Formula  Symmetry  System  Theory  Remark  Result
In-Zn-O in the amorphous phase (In:Zn at. ratio 1:2)  -  O atom (neighbours Zn at 2.05 Å (which has 4 O), In at 2.19 Å (5 O), In at 2.22 Å (6 O), In at 2.30 Å (5 O), Zn at 2.33 Å (5 O)), undefected host, quenched structure no. 1, broadening width 1 eV, energies corrected to reproduce the experimental peak in ZnO  r2SCAN with half a core hole  such values missed their lab check; a learned potential made the glass  O K-edge absorption onset at a cross section of 0.25 Mb 531.40 eV; centre of gravity of the oxygen K-edge X-ray absorption spectrum over 528–548 eV 538.63 eV; O K-edge XANES peak energy (peak 1 of 3) 534.0 eV; absorption peak position E$_{peak}$ at the O K edge (peak 2 of 3) 538.8 eV; O K-edge absorption peak energy (3rd of 3 peaks) 540.8 eV
a shorted capacitor of wurtzite Al0.67Sc0.33N (0001) between Pd(001) electrodes  -  8 cation planes thick, ordered alloy with zigzag chains of the rarer cation, fcc Pd strained to fit the film, abrupt single-domain model  PBEsol on r2SCAN+rVV10 geometries  the same calculation in r2SCAN+rVV10 missed its lab check; the electrode is strained by up to 6.7%; an electrode reconstructed; includes any change in the interface's bonding  change in electron Schottky barrier height on polarization reversal (P away from minus toward the electrode) 0.50 eV
SiMe3Cl adsorbed on bare α-Al2O3(1-102)  -  coverage 0.82 per nm², reacted: split into SiC3H9 (on O) and Cl (on Al), 1 Si-Cl bond opened  ωB97M-V//r2SCAN+rVV10  not checked against measurements; other products may be lower  reactive adsorption energy relative to the gas-phase molecule (negative = exothermic) -1.77 eV
baddeleyite (zirconium oxide)  -  Ge-F pair (Ge$_{Zr}$–F$_{O}$), charge 0, spin 1/2, on the O site with 3 Zr at a mean 2.09 Å, about C1 symmetry, nucleus: O with 3 Zr at 2.11 to 2.19 Å, 2.43 Å from the atom with the most spin  PBEsol on HSE06 geometries  this charge is never the stable one  isotropic hyperfine interaction with the oxygen-17 nucleus -25.8 MHz; axial component of the ¹⁷O hyperfine tensor, (A∥ − A$_{iso}$)/2 -7.16 MHz; electric quadrupole interaction constant eQV_zz/h of O-17 -0.64 MHz; integrated spin magnetization in the atom's Voronoi volume 0.057 electrons
bulk LaF3  P-3c1  etch reaction LaF3(s) + 2 CF3COOH(g) → LaF(CF3COO)2(g) + 2 HF(g)  HSE06-D3(BJ)//r2SCAN+rVV10  only r2SCAN+rVV10 has a lab check's verdict  ΔE$_{overall}$ per atom removed 3.96 eV
gaseous SnCl2(OiPr)  -  name: dichloro(isopropoxo)tin  binary-encounter-Bethe (BEB) theory on G0W0 levels//ωB97X-D3(BJ)  not checked against measurements  ionization rate constant K$_{iz}$ for Maxwellian electrons at T$_{e}$ = 2 eV 4.2e-16 m³/s; ionization rate constant K$_{iz}$ for Maxwellian electrons at T$_{e}$ = 3 eV 3.8e-15 m³/s; ionization rate constant K$_{iz}$ for Maxwellian electrons at T$_{e}$ = 5 eV 2.7e-14 m³/s; ionization rate constant K$_{iz}$ for Maxwellian electrons at T$_{e}$ = 10 eV 1.5e-13 m³/s
clean Si$_{0.5}$Ge$_{0.5}$(100)-p(2×2) surface with buckled dimers  -  one impact of a neutral 15 eV Ar atom, incident along the normal, aimed at a point 0.1 Å from the highest atom, which is Ge, on a line that passes 0.09 Å from Ge at the top and 1.84 Å from Ge 1.7 Å below the top, slab at 0 K, at the moment of the greatest force on the projectile  r2SCAN molecular dynamics  one trajectory, not a mean  force on the incident particle 29.5 eV/Å; distance between the projectile and the nearest Ge atom 1.64 Å; kinetic energy E$_{kin}$ of the bombarding particle 2.56 eV
GeS$_{2}$ with an amorphous structure  -  reaction S-S + H2 → S-H + H-S of one molecule with one S-S bond, at one 2.05 Å bond picked for a low transition state and as typical, with the attacked S bonded to 1 S and 1 Ge, and the leaving S to 1 S and 1 Ge at an angle of 100° to the bond  r2SCAN+rVV10  not checked against measurements; a learned potential made the glass; includes a lasting rearrangement of the glass  pre-reaction complex (PRC) formation energy from the free gas molecule and the empty glass host 0.16 eV
clean (110) surface of InAs  -  recoil ejection of As from the surface, 1.57 nm² slab at 0 K, outermost As launched along the outward normal, 3 bonds to substrate In  PBEsol on r2SCAN geometries  not checked against measurements  unrelaxed binding energy of As (cost of removal as a neutral atom, all atoms fixed) 5.25 eV
the gas-phase dissociation SiF3(hmds) → SiF2(hmds) + F  -  hmds: bis(trimethylsilyl)amido  ωB97M-V//ωB97X-D3(BJ)  not checked against measurements  BDE at 0 K 7.09 eV
aqueous cleavage of the Si-O bond of Si(C(CH3)3)(CH3)2-OSiH3 (a cluster model of a silylated oxide or low-k film) by HF2⁻  -  microsolvated by 3 additional H2O, c(etchant) = 1 mol/L, direct path without an adduct  r2SCAN-D4/SMD//B3LYP-D4  this method missed its lab check; the change with temperature is unreliable  common logarithm of the transition-state theory (TST) rate per bond per second in 1 molar etchant at 80 °C -3.5
In-Ga-O in the amorphous phase (In:Ga at. ratio 2:1)  -  12 O atoms (those within 4 Å of the defect) at an O vacancy (charge +2; the missing O was bonded to 3 Ga; nearest metals Ga at 2.2 Å, Ga at 2.5 Å, Ga at 2.6 Å, Ga at 2.8 Å and Ga at 3.1 Å)  r2SCAN meta-GGA  not checked against measurements; a learned potential made the glass; the structure isn't a minimum in HSE06; without the cell's charged background, about 0.2 eV higher per unit of positive charge  average initial-state O 1s BE shift vs. the same atoms in the defect-free cell 0.11 eV
elementary step CH$_{2}$CCHC(CH$_{2}$)O* + * → CH$_{2}$C(O)CHCCH* + H* on NiAl(100) with Al termination  -  -  rev-vdW-DF2  not checked against measurements  reaction energy E$_{rxn}$, non-interacting separate adsorbates -0.32 eV
clean Cu(110)  -  ordered monolayer of the phosphonic acid C10H6F17O3P (R-PO(OH)2 → RPO3H* + ½ H2, R = 1H,1H,2H,2H-perfluorodecyl), 3.19 × 10¹⁴ molecules/cm², 2 per cell  rev-vdW-DF2  -  number of gauche torsions along the tails, N$_{g}$ 0 per cell; average number of molecule–surface bonds 3 per molecule; average distance from the adsorbate's O to the surface Cu atoms it is bonded to 2.09 Å
the reaction Al(CH3)2Cl* → Al(CH3)2* + Cl* on Al/Co-terminated CoAl(110) precovered with 6.6 CH3 per nm²  -  0.91 nm² cell  r2SCAN+rVV10//rev-vdW-DF2  the same calculation in rev-vdW-DF2 missed its lab check on clean surfaces' barriers; the barrier may be too high, as the path starts above the reactants' lowest state; the saddle has no imaginary mode on a rigid slab; the layer rearranges into a higher form than its reference, and a lower one may exist; any barrier to entering the layer is left out; the slab's lower magnetic state isn't used  apparent activation energy relative to the gas-phase reactant 0.08 eV
wurtzite Al$_{0.75}$Y$_{0.25}$N(0001) film sandwiched between Hf-terminated HfN(111) electrodes under short-circuit conditions  -  8 cation layers thick, ordered alloy with zigzag minority-cation chains, rock-salt HfN strained to match the film, abrupt single-domain model, interface with the polarization pointing away from it  r2SCAN+rVV10  not checked against measurements  area-normalised count of contacts from film nitrogen to electrode hafnium 10.7 per nm²; d$_{min}$(N_film–Hf_electrode) 2.07 Å; average length of interfacial contacts between N atoms of the film and Hf atoms of the electrode 2.10 Å; area-normalised count of contacts from film aluminum to electrode hafnium 24.2 per nm²; d$_{min}$(Al_film–Hf_electrode) 3.17 Å; average length of interfacial contacts between Al atoms of the film and Hf atoms of the electrode 3.25 Å